Computed values

| Formula | Symmetry | Theory | Calculated band gap [eV] |
|---|---|---|---|
| EuLiTeF | P4/nmm, no. 129 | HSE06 | 2.27 |
| Fe2CoPt | I4/mmm, no. 139 | PBEsol+DMFT | 0.00 |